Crystal; Symmetry; Case; Functional; Result
TiP2O6F2; #147; sheet, 1 ML; HSE06+D3; "average nearest-neighbour interatomic distance 1.549 Å; height difference Δz between the highest and lowest atoms 6.136 Å; lattice parameter a 5.064 Å"
(0001)-oriented intermetallic AuCu2Sn4 surface; #166; d_slab = 8.9 Å; r2SCAN; "average nearest-neighbour interatomic distance 2.680 Å; film thickness measured between the outermost atomic centers 7.267 Å; shortest interatomic distance 2.630 Å"
(110)-oriented intermetallic ScPt2In surface; #225; d_slab = 4.6 Å; r2SCAN; "average nearest-neighbour interatomic distance 2.678 Å; film thickness measured between the outermost atomic centers 2.678 Å; shortest interatomic distance 2.620 Å"
thallium palladium selenide Tl2Pd3Se4; #69; (001)-oriented surface, d_slab = 12.0 Å; r2SCAN; "average nearest-neighbour interatomic distance 2.668 Å; film thickness measured between the outermost atomic centers 9.528 Å; shortest interatomic distance 2.465 Å"